Task: estimate the r²SCAN result for monoclinic Ca8Rh2Cu (space group Cm, No. 8).
Answer: average QTAIM charge of Ca 1.10 e, average QTAIM charge of Rh -3.29 e and average QTAIM charge of Cu -2.21 e